DFT results

According to r²SCAN+rVV10, MgSn4Te5 (space group R-3m) has an average self-force constant of Mg of 37 N/m, an average self-force constant of Sn of 43 N/m and an average self-force constant of Te of 57 N/m.
At the r²SCAN level, wurtzite BAs (remark: signs depend on the cell's orientation) shows a piezoelectric constant d15 of 1.0 pC/N, a piezoelectric constant d31 of 0.5 pC/N and a piezoelectric constant d33 of -1.0 pC/N.
At the r²SCAN level, AlSiO3 (space group P-31m) (at 300 K) shows a frequency at 50% cumulative lattice thermal conductivity for 100 nm grains of 188 cm-1 and a frequency at 90% cumulative lattice thermal conductivity for 100 nm grains of 398 cm-1.
At the r²SCAN level, In4Sn3O12 (space group P1) (remark: signs depend on the cell's orientation) shows a r33 Pockels coefficient of -0.51 pm/V, a r11 Pockels coefficient of -0.39 pm/V, a r53 Pockels coefficient of 0.36 pm/V, a r13 Pockels coefficient of -0.20 pm/V, a r31 Pockels coefficient of 0.16 pm/V and a r51 Pockels coefficient of -0.13 pm/V.
At the r²SCAN level, LaNi2Si (space group R-3m) shows an Eliashberg coupling constant λ of 0.36, a proportion of the total e-ph coupling strength λ carried by the three lowest-lying branches of 39 %, a critical temperature for superconductivity of 0.00 K, a T_c (anisotropic) of 0.12 K, a phonon-enhanced Sommerfeld coefficient of 6.8 mJ/(K² mol of formula units) and a spin-summed density of states at the Fermi energy of 0.53 per eV per atom.
At the r²SCAN+rVV10 level, Cr3MoSe8 (space group Pm) (at 300 K) shows a frequency ω at which the normalized cumulative κ_L reaches 50% of 64 cm-1 and a frequency ω at which the normalized cumulative κ_L reaches 90% of 111 cm-1.
According to HSE06+SOC, n-type carriers in SrCa4O5 (space group C2/m) has a Seebeck coefficient S at T = 900 K and doping concentration 1e+18 cm⁻³ of -667 μV K⁻¹, a Seebeck coefficient S at T = 900 K and doping concentration 1e+19 cm⁻³ of -469 μV K⁻¹, a Seebeck coefficient S at T = 900 K and doping concentration 1e+20 cm⁻³ of -274 μV K⁻¹ and a Seebeck coefficient S at T = 900 K and doping concentration 1e+21 cm⁻³ of -105 μV K⁻¹.
At the r²SCAN level, Ca2SnO4 (space group Pbam) (remark: without LO-TO splitting) shows an ω_max(Γ) of 623 cm-1.